Simulation summary

MgZn2Te3 (Cc) / AMSET without the carriers' screening of phonons (r2SCAN's bands fitted to HSE06's, with spin-orbit coupling) / AMSET hole drift mobility at T = 900 K: 15 cm2/V·s / peak thermoelectric power factor (PF) for holes calculated with AMSET at 900 K: 13.8 μW/(cm K²) / thermoelectric power from AMSET for 10¹⁹ holes/cm³ at 900 K: 436 uV/K / ZT_max (p-type, T = 900 K, κ$_{ph}$ assumed): 0.81 / μ$_{h}$ (AMSET, 900 K, second-best axis): 15 cm2/V·s / hole POP scattering rate at 900 K (undoped crystal): 162.6 per ps
orthorhombic ZnMg$_{2}$Se$_{2}$S (Cmc2$_{1}$, #36) / AMSET without the carriers' screening of phonons (r2SCAN's bands fitted to HSE06's, with spin-orbit coupling) / AMSET hole drift mobility at T = 900 K: 2 cm2/V·s / peak thermoelectric power factor (PF) for holes calculated with AMSET at 900 K: 5.4 μW/(cm K²) / thermoelectric power from AMSET for 10¹⁹ holes/cm³ at 900 K: 513 uV/K / ZT_max (p-type, T = 900 K, κ$_{ph}$ assumed): 0.40 / μ$_{h}$ (AMSET, 900 K, second-best axis): 2 cm2/V·s / hole POP scattering rate at 900 K (undoped crystal): 407.3 per ps